First-principles data

The C_N–C_N complex in Al1 N1 (charge +1, spin 1/2, about Cs symmetry, nucleus: Al with 3 N at 1.87 to 1.90 Å and 1 C at 2.04 Å, 2.04 Å from the atom with the most spin, mean of 2 alike) was studied in PBEsol on HSE06 geometries (remark: this charge is never the stable one), where its aluminum-27 nuclear quadrupole coupling eQV_zz/h equals 6.89 MHz and its atomic spin population (Voronoi partitioning) equals 0.048 electrons.